compound	case	theory	remark	⁶⁷Zn quadrupolar coupling constant C_Q [MHz]
low-density non-crystalline InGaZnO4 (mass density 5.53 g/cm³)	Zn atom (bonded to 5 O; 3.58 Å from the defect) at an O vacancy holding one H (charge -1; as H on metal; the missing O was bonded to 2 In, 1 Ga and 1 Zn; nearest metals Zn at 1.6 Å, In at 2.0 Å, In at 2.7 Å, Ga at 3.3 Å and Zn at 3.4 Å)	HSE06 on r²SCAN geometries	such values missed their lab check; a learned potential made the glass; metals trap two of the electrons, and in HSE06 such forms are almost never as stable as charge +1; includes a lasting rearrangement of the glass	13.8